[rev-vdW-DF2] reaction Ru(C6H6)* + O* → Ru(cyclo[CCHCHCHCHCH])* + OH* on Ru(10-11) (remark: this method missed its lab check): Ea relative to separately adsorbed reactants = 1.62 eV
[r2SCAN+rVV10//rev-vdW-DF2] the reaction MoO2Cl2* + Al* → MoO2Cl* + AlCl* on Mo(111) (remark: the same calculation in rev-vdW-DF2 missed its lab check): Ea relative to separately adsorbed reactants = 0.65 eV